{"compound": "L12 Au3Ag", "method": "r²SCAN", "states at the Fermi level [per eV per atom]": 0.27}
{"compound": "Mg3SrSi3", "space_group": "#63", "method": "r²SCAN", "states at the Fermi level [per eV per atom]": 0.15}
{"compound": "CaY4Pd5", "space_group": "P4/mmm", "method": "r²SCAN", "states at the Fermi level [per eV per atom]": 0.56}
{"compound": "Sr2Ca6IrPt", "space_group": "Fm-3m", "method": "r²SCAN", "states at the Fermi level [per eV per atom]": 0.69}